{"formula": "HfTiO4", "sg": "Pmmm", "xc": "r²SCAN", "average volume per atom [Å³/atom]": 11.5}